crystal; space group; case; functional; result
Li4Fe3CoAs4; #111; double counting: fixed, bands: r2scan, kelvin: 600; r2SCAN+DMFT at 600 K with a fixed double counting, paramagnetic; Eg (DMFT, paramagnetic) 0.0 eV
LuVBi2; #156; -; r2SCAN+rVV10; "ρ_calc 9.96 g cm⁻³; energy above the convex hull of competing phases 38 meV per atom; energy of cohesion 4.10 eV per atom; DOS at EF 0.36 per eV per atom"
TiMn7Co16Si8; Fm-3m; -; r²SCAN; "ρ_calc 7.56 g cm⁻³; energy above the convex hull of competing phases -3 meV per atom; energy of cohesion 4.90 eV per atom; DOS at EF 0.21 per eV per atom"
FeRu; #221; -; r²SCAN; K0 230 GPa
SbAs; #166; (0001) slab; r2SCAN+D4; surface formation energy 0.16 J m⁻²
In2AlAs3; #36; -; r2SCAN+rVV10; K0 66 GPa
BeGa2SiN4; #7; -; r²SCAN; cell volume per atom 9.7 Å^3/atom
SbB3O6; #5; (20-1) slab; r2SCAN+rVV10; surface formation energy 0.78 J m⁻²
CoGaNb4Te4; #72; -; r2SCAN+rVV10; "ρ_calc 7.12 g cm⁻³; energy above the convex hull of competing phases 69 meV per atom; energy of cohesion 4.96 eV per atom; DOS at EF 0.22 per eV per atom"
HgThMoSe6; #1; -; r2SCAN+rVV10; "energy above the convex hull of competing phases 66 meV per atom; energy of cohesion 4.20 eV per atom"
BiCo2GaO5; Pca21; -; HSE06+D3; formation energy -1.52 eV per atom
Pt12(BF4)(PO4)(SO4)10; #3; -; r²SCAN; K0 35 GPa
NbOF; P21/c; -; r²SCAN; formation energy -2.74 eV per atom
Cu12VAs3S16; R3c; -; r²SCAN; cell volume per atom 18.1 Å^3/atom
SrZrNSF; #129; -; AFQMC on cohesion (against r2SCAN); change in cohesive energy on going from DFT to auxiliary-field QMC 0.07 eV per atom
Cs6MgGe8; #42; -; HSE; net spin moment 0.00 μ_B/atom